Computed values

Task: estimate the rev-vdW-DF2 result for the band of the Hf-O stretch of OH bonded to Al and Hf (mixed with the Al-O stretch of OH bonded to Al and Hf; one mode per cell) at the reacting site after the step Hf-O-H* + AlMe3 → Hf-O-AlMe2* + CH4 (earlier: HfCl4 binds at O-H and loses Cl as HCl, then H2O replaces the grafted group's Cl with OH, releasing HCl (three times)) on SiO₂(101) (α-cristobalite, 4.9 single silanols/nm²) (A_cell = 1.6 nm²) (remark: not checked against measurements; the product may have lower forms).
Answer: out-of-plane IR intensity per cell 0.8 km/mol

Task: estimate the DFT (PBEsol) result for the band of the bend of SiH bonded to three Si (8 modes per cell) at the reacting site after the step Si-H* + Hf(NEtMe)4 → Si-Hf(NEtMe)3* + HNEtMe on fully H-covered Si(111) surface (one terminal H per first-layer Si) (A_cell = 1.2 nm²) (remark: not checked against measurements; the product may have lower forms).
Answer: out-of-plane IR intensity per cell 0.0 km/mol